First-principles data

Bi₄Sn₃Th₈Sr₄Sb₅ (space group P6₃mc, no. 186) | r²SCAN+rVV10 | net magnetization 0.00 μB/atom
Os₄Mn₅La₇O₂₄ (space group P1, no. 1) | DFT-r2SCAN | net magnetization 0.40 μB/atom
ZnIrY (space group Cmcm, no. 63) | DFT-r2SCAN | net magnetization 0.00 μB/atom
CdP₂ (space group Pna2₁, no. 33) | r²SCAN+rVV10 | net magnetization 0.00 μB/atom